Within PBEsol, In5AlN3Sb3 (Amm2) (remark: without LO-TO splitting) is found to have a top optical phonon of 647 cm-1.